Relaxed structures from a DFT study of these cases:
- an O vacancy with added F near the interface of monoclinic HfO2(001) on amorphous SiO2
- an O vacancy near the interface of monoclinic HfO2(001) on amorphous SiO2

They can include metastable forms and reference structures, such as a clean host or a free molecule. Learned potentials proposed many of the starting structures, and made any amorphous part.

A periodic cell (FHf50O177Si39, net moment 1 μB), relaxed in r2SCAN:
267
Lattice="11.4649 0 0 0.1224 11.5557 0 0 0 26.6217" pbc="T T T"
O 10.483 1.845 0.106
O 0.525 4.092 0.055
O 2.869 8.655 0.091
O 7.927 8.849 0.117
O 3.439 11.33 0.093
O 1.163 6.743 0.203
O 6.135 4.174 0.301
O 2.768 2.306 0.514
O 9.636 5.306 0.538
O 0.577 9.321 0.513
O 7.442 0.259 0.632
Hf 5.666 11.414 0.692
O 5.447 7.021 0.764
Hf 3.535 6.792 0.951
Hf 9.984 9.03 0.98
Hf 0.769 2.245 1.227
Hf 7.743 4.505 1.241
Hf 9.113 0.801 1.409
Hf 4.713 3.204 1.39
Hf 0.124 5.597 1.588
Hf 2.395 10.11 1.554
Hf 6.812 8.001 1.685
O 1.18 0.326 1.78
O 8.294 2.7 1.808
O 3.594 4.909 1.75
O 5.839 9.738 1.891
O 10.62 7.367 2.005
O 5.462 1.459 2.369
O 10.12 10.703 2.402
O 0.902 3.785 2.548
O 7.739 6.176 2.467
O 3.279 8.367 2.571
O 10.803 1.762 2.746
O 8.604 8.684 2.729
O 6.282 4.036 2.822
O 1.667 6.288 2.825
O 3.846 10.981 2.782
O 3.533 2.867 3.237
O 10.325 5.133 3.245
O 8.138 0.576 3.298
O 1.236 9.75 3.277
O 5.883 7.596 3.506
Hf 0.199 0.016 3.662
Hf 7.13 2.31 3.691
Hf 2.608 4.632 3.703
Hf 9.484 6.984 3.718
Hf 4.826 9.364 3.754
Hf 3.961 1.067 4.037
Hf 1.764 7.948 4.136
Hf 8.657 10.315 4.106
Hf 10.848 3.366 4.164
Hf 6.31 5.699 4.178
O 1.924 0.798 4.418
O 8.842 3.06 4.504
O 4.31 5.409 4.475
O 6.641 10.055 4.454
O 11.219 7.574 4.568
O 5.857 1.325 5.043
O 1.302 3.65 5.106
O 8.213 5.94 5.123
O 10.538 10.566 5.053
O 3.641 8.26 5.168
O 11.137 1.483 5.344
O 6.583 3.79 5.382
O 2.053 6.095 5.422
O 8.938 8.4 5.378
O 4.357 10.737 5.354
O 3.585 2.053 5.914
O 1.355 8.991 5.93
O 8.269 11.293 5.95
O 10.489 4.382 5.983
O 5.947 6.592 6.062
Hf 1.581 1.752 6.292
Hf 10.838 8.636 6.346
Hf 6.265 10.976 6.302
Hf 8.462 4.054 6.359
Hf 3.92 6.368 6.382
Hf 9.883 0.443 6.726
Hf 5.315 2.756 6.727
Hf 0.759 5.088 6.791
Hf 7.694 7.352 6.795
Hf 3.1 9.663 6.755
O 8.931 2.233 7.124
O 4.339 4.534 7.135
O 6.696 9.13 7.089
O 2.139 11.461 7.062
O 11.307 6.878 7.238
O 6.194 1.053 7.669
O 1.639 3.374 7.721
O 10.872 10.288 7.657
O 8.576 5.657 7.781
O 3.996 7.963 7.781
O 0.094 1.306 7.948
O 4.767 10.526 7.939
O 6.991 3.637 7.984
O 9.338 8.206 8.039
O 2.438 5.942 8.051
O 1.998 9.302 8.53
O 8.847 0.112 8.563
O 4.255 2.433 8.555
O 11.179 4.758 8.647
O 6.657 7.056 8.682
Hf 5.672 8.818 8.931
Hf 1.064 11.119 8.877
Hf 7.877 1.883 8.954
Hf 3.314 4.219 8.971
Hf 10.215 6.532 9.089
Hf 4.694 0.6 9.297
Hf 0.135 2.922 9.363
Hf 7.111 5.213 9.436
Hf 9.385 9.841 9.363
Hf 2.482 7.554 9.456
O 2.685 0.211 9.724
O 7.394 9.558 9.706
O 9.623 2.571 9.772
O 5.062 4.942 9.828
O 0.528 7.143 9.935
O 11.271 10.127 10.223
O 6.558 0.784 10.253
O 2.044 3.112 10.32
O 8.957 5.433 10.437
O 4.409 7.753 10.43
O 0.419 1.012 10.533
O 7.217 3.397 10.516
O 5.128 10.204 10.519
O 2.795 5.577 10.649
O 9.69 7.944 10.742
O 4.304 1.565 11.102
O 2.135 8.882 11.168
O 8.977 10.929 11.159
O 11.261 3.82 11.279
Hf 2.282 1.304 11.454
O 6.688 6.102 11.531
Hf 9.149 3.539 11.581
Hf 4.711 5.833 11.646
Hf 7.063 10.438 11.606
Hf 0.109 8.242 11.738
Hf 6.206 2.155 11.808
Hf 10.749 11.52 11.85
Hf 3.924 9.315 11.882
Hf 1.527 4.575 12.063
Hf 8.416 6.983 12.343
O 7.478 8.71 12.332
F 3.075 11.123 12.339
O 5.023 3.833 12.487
O 1.477 6.876 12.589
O 11.017 9.829 12.741
O 7.237 0.583 12.948
O 9.685 1.605 12.87
O 2.551 2.867 12.857
O 4.047 7.639 13.026
O 0.819 0.606 13.083
O 7.598 3.025 13.133
O 9.319 4.908 13.081
O 5.419 10.478 13.075
O 10.485 7.039 13.154
O 3.268 5.345 13.302
Si 4.023 3.061 13.539
O 4.807 1.561 13.609
Si 2.723 6.842 13.614
Si 8.271 1.65 13.686
O 0.459 4.772 13.682
Si 10.545 5.549 13.933
Si 5.079 0.025 14.249
O 1.659 9.818 14.242
O 8.101 6.939 14.342
Si 0.887 11.286 14.442
O 10.838 11.059 15.026
O 3.895 3.464 15.056
O 2.324 7.398 15.085
O 3.939 11.026 15.056
O 8.23 1.623 15.315
O 6.151 0.206 15.429
O 10.369 5.37 15.54
Si 1.633 8.8 15.528
O 8.976 9.159 15.491
O 1.561 0.424 15.693
Si 8.254 7.702 15.734
O 11.54 8.668 15.915
Si 10.367 9.808 15.966
Si 6.906 1.362 16.26
Si 2.933 11.128 16.301
O 6.014 2.721 16.43
O 6.795 7.887 16.389
Si 4.622 3.569 16.48
O 4.788 5.153 16.738
O 2.456 9.608 16.681
O 9.078 6.975 16.963
Si 10.264 5.884 17.066
O 3.554 2.982 17.533
O 0.192 6.57 17.536
O 10.236 10.352 17.466
O 3.457 0.331 17.556
O 4.597 7.7 17.631
O 7.201 0.782 17.738
Si 6.104 8.316 17.768
Si 4.227 6.138 17.903
O 6.315 9.905 17.877
O 2.649 5.984 18.113
O 10.005 4.74 18.232
Si 3.105 1.692 18.377
O 1.526 1.694 18.687
Si 7.036 11.071 18.736
Si 1.229 6.378 18.755
Si 10.078 10.589 19.045
O 5.014 5.642 19.225
O 6.679 7.684 19.164
O 10.75 0.382 19.432
O 8.483 10.67 19.369
O 1.372 7.733 19.608
O 4.001 1.723 19.702
Si 10.719 4.406 19.684
O 0.665 5.205 19.714
Si 0.395 1.478 19.834
O 10.778 9.382 19.874
O 5.96 11.361 19.906
O 11.033 2.851 19.951
Si 6.162 6.426 20.04
O 7.406 5.456 20.329
O 1.834 10.149 20.448
Si 0.753 8.929 20.476
Si 4.836 0.782 20.707
O 9.816 4.864 20.952
O 1.186 1.023 21.198
O 5.858 1.714 21.528
O 5.466 6.82 21.462
O 3.682 0.006 21.579
Si 8.345 5.021 21.571
Si 2.197 11.259 21.59
O 5.226 4.195 21.977
O 0.558 8.493 22.031
O 7.758 3.604 22.166
Si 6.255 3.009 22.383
Si 5.032 5.702 22.552
O 8.303 6.2 22.709
O 1.701 10.625 23.022
O 3.54 5.833 23.096
Si 0.737 9.34 23.4
O 5.997 5.832 23.846
O 6.058 2.493 23.915
O 10.761 9.81 23.94
Si 7.386 6.608 24.002
O 10.12 0.702 24.329
O 7.101 8.17 24.265
O 11.234 2.988 24.418
O 1.695 4.699 24.36
O 8.267 10.416 24.5
O 3.524 1.439 24.59
Si 3.21 5.189 24.557
O 1.325 8.414 24.589
O 10.692 5.502 24.761
Si 9.798 10.766 24.8
Si 4.8 2.442 24.907
O 4.126 3.9 24.935
Si 0.322 4.366 25.067
Si 11.083 1.614 25.207
O 8.127 6.026 25.328
Si 7.26 9.421 25.302
O 1.117 1.067 25.669
O 3.445 6.24 25.704
O 5.929 10.209 25.723
Si 9.674 6.22 25.786
Si 2.75 1.1 25.979
O 10.126 7.731 26.006
Si 1.37 8.227 26.19
O 5.207 1.839 26.378
O 9.966 10.77 26.419

A periodic cell (FHf50O177Si39, charge +1), relaxed in r2SCAN:
267
Lattice="11.4649 0 0 0.1224 11.5557 0 0 0 26.6217" pbc="T T T"
O 0.532 4.074 0.049
O 10.486 1.831 0.101
O 2.88 8.636 0.087
O 7.934 8.836 0.116
O 3.441 11.312 0.091
O 1.175 6.726 0.205
O 6.133 4.154 0.303
O 2.774 2.287 0.512
O 9.643 5.287 0.54
O 0.586 9.302 0.506
O 7.446 0.246 0.625
Hf 5.673 11.396 0.674
O 5.463 7.001 0.751
Hf 3.551 6.773 0.932
Hf 9.993 9.011 0.969
Hf 0.774 2.228 1.215
Hf 7.746 4.488 1.233
Hf 9.119 0.783 1.395
Hf 4.711 3.183 1.379
Hf 2.4 10.089 1.544
Hf 0.13 5.578 1.577
Hf 6.821 7.986 1.675
O 1.184 0.306 1.778
O 8.296 2.684 1.808
O 3.601 4.896 1.756
O 5.843 9.72 1.89
O 10.631 7.351 2.007
O 5.465 1.444 2.369
O 10.125 10.686 2.401
O 0.907 3.767 2.543
O 7.745 6.159 2.466
O 3.283 8.346 2.569
O 10.808 1.744 2.74
O 8.61 8.665 2.726
O 6.288 4.02 2.825
O 1.663 6.266 2.835
O 3.846 10.96 2.783
O 3.53 2.844 3.232
O 10.325 5.111 3.24
O 8.137 0.554 3.288
O 1.239 9.727 3.274
O 5.882 7.572 3.499
Hf 0.328 11.55 3.647
Hf 7.134 2.288 3.678
Hf 2.614 4.612 3.693
Hf 9.491 6.962 3.704
Hf 4.828 9.341 3.742
Hf 3.968 1.047 4.023
Hf 10.853 3.348 4.148
Hf 1.768 7.927 4.125
Hf 8.663 10.297 4.089
Hf 6.313 5.682 4.167
O 1.93 0.776 4.419
O 8.847 3.035 4.508
O 4.315 5.381 4.486
O 6.648 10.026 4.456
O 11.223 7.549 4.573
O 5.858 1.303 5.041
O 1.302 3.627 5.106
O 8.214 5.917 5.123
O 10.541 10.54 5.05
O 3.644 8.234 5.168
O 11.141 1.46 5.34
O 6.588 3.769 5.392
O 2.058 6.07 5.43
O 8.942 8.375 5.38
O 4.363 10.711 5.354
O 3.589 2.042 5.91
O 1.36 8.972 5.929
O 8.273 11.29 5.934
O 10.493 4.373 5.973
O 5.954 6.579 6.064
Hf 1.586 1.731 6.278
Hf 8.472 4.047 6.341
Hf 10.846 8.612 6.336
Hf 6.274 10.954 6.286
Hf 3.927 6.347 6.375
Hf 9.897 0.41 6.701
Hf 5.313 2.734 6.713
Hf 3.105 9.641 6.743
Hf 0.765 5.06 6.781
Hf 7.701 7.331 6.782
O 8.96 2.227 7.135
O 6.706 9.108 7.099
O 2.147 11.441 7.064
O 4.357 4.519 7.156
O 11.314 6.853 7.248
O 6.204 1.038 7.666
O 1.645 3.353 7.725
O 10.879 10.27 7.651
O 8.576 5.644 7.783
O 4.002 7.944 7.785
O 0.095 1.286 7.946
O 4.776 10.511 7.938
O 7.009 3.618 8.001
O 9.345 8.186 8.041
O 2.443 5.917 8.059
O 8.828 0.077 8.53
O 2.002 9.281 8.528
O 4.26 2.404 8.557
O 11.153 4.712 8.641
O 6.659 7.018 8.7
Hf 7.899 1.861 8.898
Hf 5.677 8.796 8.924
Hf 1.074 11.097 8.867
Hf 3.316 4.193 8.966
Hf 10.226 6.513 9.073
Hf 4.697 0.573 9.286
Hf 9.383 9.824 9.349
Hf 0.129 2.888 9.355
Hf 7.102 5.188 9.435
Hf 2.489 7.537 9.449
O 2.694 0.2 9.726
O 7.394 9.537 9.714
O 9.623 2.443 9.866
O 5.091 4.866 9.868
O 0.536 7.112 9.937
O 11.263 10.111 10.213
O 6.573 0.814 10.26
O 2.021 3.1 10.32
O 8.96 5.368 10.418
O 4.42 7.731 10.436
O 0.431 0.989 10.527
O 7.319 3.27 10.545
O 5.131 10.197 10.512
O 2.824 5.555 10.648
O 9.689 7.906 10.744
O 4.294 1.565 11.1
O 8.968 10.933 11.143
O 2.139 8.874 11.162
O 11.257 3.842 11.272
Hf 2.267 1.288 11.459
O 6.708 6.075 11.546
Hf 9.207 3.617 11.598
Hf 7.059 10.438 11.593
Hf 4.718 5.833 11.655
Hf 0.11 8.232 11.731
Hf 6.133 2.159 11.806
Hf 10.746 11.507 11.832
Hf 3.923 9.307 11.88
Hf 1.538 4.583 12.059
F 3.075 11.117 12.339
Hf 8.41 7.009 12.381
O 7.473 8.721 12.351
O 5.003 3.813 12.506
O 1.49 6.861 12.571
O 11.003 9.818 12.725
O 9.66 1.612 12.816
O 7.21 0.632 12.89
O 2.532 2.866 12.853
O 7.621 3.031 13.046
O 4.05 7.635 13.028
O 0.808 0.599 13.072
O 9.35 4.92 13.106
O 5.417 10.488 13.061
O 10.498 7.051 13.167
O 3.277 5.342 13.302
O 4.774 1.556 13.615
Si 3.988 3.059 13.567
Si 2.724 6.839 13.617
Si 8.263 1.666 13.658
O 0.474 4.779 13.68
Si 10.578 5.575 13.963
O 1.648 9.811 14.233
Si 5.059 0.013 14.254
O 8.116 6.947 14.361
Si 0.882 11.282 14.437
O 10.829 11.059 15.008
O 3.857 3.46 15.078
O 2.309 7.394 15.078
O 3.936 10.998 15.064
O 8.213 1.646 15.278
O 6.163 0.203 15.396
Si 1.617 8.797 15.526
O 8.963 9.171 15.512
O 10.4 5.391 15.56
O 1.563 0.422 15.678
Si 8.258 7.708 15.763
O 11.523 8.665 15.9
Si 10.362 9.818 15.97
Si 6.9 1.361 16.245
Si 2.924 11.121 16.307
O 6 2.714 16.405
O 6.792 7.867 16.398
Si 4.612 3.566 16.494
O 4.791 5.15 16.737
O 2.434 9.605 16.681
O 9.09 6.98 16.979
Si 10.283 5.897 17.094
O 10.262 10.38 17.463
O 3.457 0.329 17.55
O 3.558 2.978 17.553
O 0.206 6.59 17.557
O 4.596 7.698 17.636
O 7.206 0.775 17.715
Si 6.103 8.311 17.777
Si 4.235 6.133 17.91
O 6.325 9.9 17.862
O 2.657 5.972 18.116
O 10.024 4.745 18.244
Si 3.107 1.682 18.391
O 1.529 1.677 18.696
Si 7.046 11.066 18.725
Si 1.248 6.38 18.772
Si 10.092 10.59 19.048
O 5.032 5.635 19.224
O 6.681 7.687 19.172
O 8.494 10.666 19.352
O 10.754 0.379 19.459
O 1.406 7.735 19.619
O 4.008 1.707 19.71
Si 10.736 4.405 19.7
O 0.68 5.208 19.728
Si 0.405 1.474 19.854
O 10.794 9.37 19.855
O 5.968 11.354 19.892
O 11.05 2.851 19.961
Si 6.176 6.42 20.045
O 7.423 5.455 20.332
Si 0.766 8.93 20.475
O 1.84 10.154 20.452
Si 4.849 0.766 20.711
O 9.831 4.861 20.964
O 1.202 1.024 21.215
O 5.878 1.695 21.526
O 5.476 6.807 21.466
Si 8.356 5.01 21.576
Si 2.211 11.254 21.601
O 3.82 11.549 21.587
O 5.238 4.177 21.97
O 0.561 8.492 22.028
O 7.77 3.591 22.164
Si 6.269 2.993 22.379
Si 5.04 5.682 22.548
O 8.311 6.181 22.722
O 1.713 10.615 23.03
O 3.545 5.808 23.087
Si 0.748 9.329 23.399
O 5.997 5.809 23.85
O 6.065 2.477 23.912
Si 7.386 6.583 24.008
O 10.774 9.793 23.951
O 10.122 0.686 24.325
O 7.103 8.147 24.269
O 11.239 2.971 24.41
O 1.697 4.687 24.354
Si 3.214 5.166 24.546
O 8.274 10.396 24.498
O 3.53 1.416 24.585
O 1.336 8.392 24.584
O 10.691 5.483 24.76
Si 9.803 10.75 24.797
Si 4.805 2.421 24.899
O 4.124 3.875 24.937
Si 0.325 4.349 25.058
Si 11.086 1.599 25.199
O 8.123 6.005 25.342
Si 7.267 9.4 25.296
O 1.119 1.056 25.672
O 3.453 6.217 25.695
O 5.934 10.187 25.718
Si 9.674 6.198 25.785
Si 2.754 1.081 25.972
O 10.13 7.709 26.009
Si 1.38 8.208 26.183
O 5.21 1.817 26.372
O 9.969 10.757 26.42

A periodic cell (FHf50O177Si39, net moment 1 μB), relaxed in r2SCAN:
267
Lattice="11.4649 0 0 0.1224 11.5557 0 0 0 26.6217" pbc="T T T"
O 10.48 1.84 0.121
O 0.524 4.085 0.064
O 2.862 8.647 0.099
O 7.92 8.838 0.131
O 3.437 11.324 0.105
O 1.155 6.736 0.206
O 6.136 4.17 0.317
O 2.766 2.297 0.527
O 9.62 5.3 0.533
O 0.57 9.309 0.519
O 7.439 0.251 0.639
Hf 5.664 11.406 0.7
O 5.435 7.016 0.777
Hf 3.524 6.781 0.959
Hf 9.979 9.015 0.991
Hf 0.767 2.23 1.238
Hf 7.744 4.489 1.259
Hf 9.109 0.785 1.42
Hf 4.71 3.195 1.4
Hf 0.112 5.585 1.591
Hf 2.386 10.096 1.565
Hf 6.802 7.992 1.699
O 1.171 0.31 1.792
O 8.288 2.682 1.824
O 3.586 4.896 1.759
O 5.832 9.732 1.908
O 10.609 7.352 2.018
O 5.452 1.443 2.376
O 10.111 10.685 2.418
O 7.726 6.163 2.478
O 0.891 3.771 2.555
O 3.267 8.35 2.582
O 10.796 1.742 2.757
O 6.274 4.018 2.836
O 1.652 6.272 2.83
O 8.594 8.666 2.75
O 3.831 10.961 2.803
O 10.304 5.11 3.241
O 8.123 0.552 3.308
O 3.528 2.852 3.253
O 1.222 9.73 3.288
O 5.871 7.58 3.52
Hf 7.116 2.287 3.701
Hf 2.596 4.616 3.71
Hf 9.471 6.963 3.733
Hf 0.308 11.55 3.675
Hf 4.811 9.345 3.771
Hf 3.948 1.048 4.048
Hf 1.745 7.927 4.146
Hf 8.643 10.296 4.124
Hf 10.837 3.347 4.168
Hf 6.298 5.683 4.189
O 1.91 0.782 4.423
O 8.831 3.031 4.517
O 4.298 5.398 4.48
O 6.63 10.024 4.481
O 11.2 7.549 4.588
O 5.842 1.304 5.053
O 1.287 3.626 5.111
O 8.197 5.92 5.133
O 10.525 10.54 5.074
O 3.622 8.237 5.181
O 11.12 1.455 5.362
O 6.572 3.767 5.394
O 2.037 6.069 5.424
O 8.925 8.38 5.412
O 4.347 10.71 5.38
O 3.569 2.012 5.933
O 1.335 8.958 5.943
O 10.472 4.372 5.974
O 8.253 11.28 5.964
O 5.935 6.573 6.084
Hf 1.564 1.713 6.306
Hf 6.252 10.94 6.328
Hf 8.452 4.039 6.356
Hf 3.903 6.342 6.39
Hf 10.824 8.61 6.377
Hf 9.876 0.4 6.745
Hf 5.298 2.722 6.731
Hf 0.751 5.048 6.794
Hf 7.669 7.349 6.825
Hf 3.075 9.637 6.772
O 8.936 2.213 7.147
O 4.313 4.493 7.118
O 6.679 9.119 7.14
O 2.094 11.421 7.06
O 11.297 6.848 7.264
O 6.181 1.017 7.686
O 1.619 3.333 7.718
O 10.851 10.259 7.686
O 8.551 5.641 7.782
O 3.98 7.931 7.8
O 0.063 1.267 7.975
O 6.99 3.607 7.986
O 2.419 5.893 8.044
O 4.735 10.496 7.981
O 9.328 8.185 8.094
O 1.971 9.276 8.536
O 8.811 0.07 8.587
O 4.27 2.407 8.576
O 11.123 4.69 8.626
O 6.662 7.05 8.721
Hf 7.857 1.853 8.922
Hf 1.04 11.087 8.914
Hf 3.302 4.181 8.963
Hf 5.628 8.81 9.01
Hf 10.222 6.504 9.101
Hf 4.648 0.553 9.334
Hf 0.083 2.872 9.365
Hf 7.109 5.195 9.416
Hf 9.353 9.82 9.44
Hf 2.491 7.524 9.457
O 2.634 0.295 9.675
O 5.093 4.905 9.766
O 7.348 9.566 9.774
O 9.58 2.448 9.866
O 0.526 7.028 9.973
O 6.544 0.819 10.293
O 1.967 3.119 10.298
O 11.246 10.097 10.272
O 8.973 5.359 10.406
O 4.405 7.718 10.435
O 7.288 3.294 10.535
O 0.375 0.963 10.592
O 2.837 5.533 10.641
O 5.046 10.19 10.612
O 9.684 7.911 10.799
O 4.24 1.576 11.11
O 2.119 8.76 11.103
O 11.208 3.836 11.262
O 8.964 10.857 11.281
Hf 2.211 1.345 11.495
O 6.744 6.092 11.479
Hf 9.161 3.606 11.601
Hf 4.751 5.868 11.58
Hf 6.971 10.445 11.662
Hf 6.066 2.189 11.816
Hf 0.17 8.168 11.782
Hf 1.476 4.598 12.027
Hf 10.779 11.426 11.969
Hf 3.775 9.255 12.105
F 2.852 11.1 12.172
O 5.03 3.934 12.417
Hf 8.401 7.03 12.378
O 7.379 8.714 12.403
O 1.552 6.735 12.622
O 9.599 1.596 12.832
O 2.518 2.933 12.812
O 11.201 9.751 12.809
O 7.13 0.626 12.916
O 7.588 3.03 13.039
O 4.169 7.394 12.997
O 9.298 4.926 13.107
O 5.244 10.611 13.134
O 0.725 0.822 13.197
O 10.521 7.009 13.173
O 3.271 5.175 13.373
Si 3.919 3.401 13.536
O 4.841 1.82 13.556
Si 8.193 1.652 13.655
O 0.415 4.686 13.673
Si 2.794 6.741 13.684
O 2.468 9.155 13.724
Si 10.555 5.534 13.958
Si 4.882 0.273 14.196
O 8.128 6.961 14.364
O 3.409 0.112 14.795
Si 0.164 0.898 14.75
O 10.561 11.292 14.881
O 3.802 3.442 15.118
O 2.396 7.173 15.2
Si 1.936 8.778 15.193
O 8.093 1.609 15.272
O 0.343 8.944 15.444
O 5.893 0.293 15.453
O 9.147 9.126 15.453
O 10.394 5.39 15.562
Si 8.313 7.746 15.745
Si 10.528 9.9 15.768
O 1.193 0.458 15.939
Si 6.777 1.395 16.241
Si 2.76 11.322 16.156
O 2.651 9.712 16.32
O 5.995 2.809 16.433
O 6.854 8.015 16.369
Si 4.591 3.625 16.496
O 4.773 5.218 16.68
O 9.055 6.967 16.986
Si 10.266 5.908 17.085
O 10.532 10.296 17.338
O 3.378 0.407 17.433
O 0.157 6.672 17.55
O 3.582 3.069 17.615
O 4.603 7.743 17.569
O 7.128 0.818 17.705
Si 6.101 8.367 17.739
Si 4.211 6.191 17.853
O 6.252 9.957 17.877
O 2.636 6.025 18.072
O 10.029 4.738 18.221
Si 3.133 1.718 18.359
O 1.572 1.782 18.727
Si 1.228 6.413 18.735
Si 7.073 11.082 18.692
Si 10.198 10.582 18.888
O 6.663 7.719 19.135
O 8.584 10.65 19.12
O 4.999 5.686 19.175
O 10.812 0.397 19.328
O 4.092 1.618 19.631
O 1.412 7.733 19.632
Si 10.732 4.41 19.68
O 0.673 5.218 19.679
Si 0.42 1.494 19.826
O 10.831 9.403 19.812
O 11.036 2.856 19.974
Si 6.146 6.454 20.005
O 6.116 11.344 19.974
O 7.392 5.484 20.302
O 1.879 10.144 20.445
Si 0.778 8.944 20.465
Si 4.906 0.741 20.701
O 9.809 4.885 20.928
O 1.197 1.006 21.19
O 5.443 6.828 21.433
O 5.864 1.727 21.532
Si 8.334 5.047 21.542
Si 2.233 11.256 21.584
O 3.846 11.551 21.568
O 5.21 4.202 21.962
O 0.545 8.526 22.022
O 7.747 3.636 22.151
Si 6.25 3.028 22.378
Si 5.022 5.713 22.531
O 8.3 6.229 22.679
O 1.733 10.625 23.019
O 3.537 5.839 23.098
Si 0.75 9.353 23.398
O 5.998 5.842 23.818
O 6.056 2.511 23.913
Si 7.387 6.615 23.98
O 10.78 9.829 23.954
O 10.109 0.707 24.348
O 7.096 8.172 24.267
O 11.235 2.985 24.427
O 1.7 4.693 24.367
O 8.274 10.405 24.515
O 3.524 1.44 24.6
Si 3.213 5.19 24.559
O 1.327 8.415 24.588
O 10.699 5.501 24.767
Si 9.801 10.765 24.816
Si 4.802 2.445 24.912
O 4.128 3.902 24.943
Si 0.327 4.362 25.075
Si 11.08 1.614 25.22
O 8.13 6.022 25.298
Si 7.26 9.413 25.312
O 1.115 1.065 25.682
O 3.442 6.24 25.709
O 5.928 10.201 25.732
Si 9.667 6.214 25.781
Si 2.751 1.095 25.988
O 10.119 7.725 26.012
Si 1.365 8.22 26.19
O 5.208 1.837 26.382
O 9.963 10.764 26.437
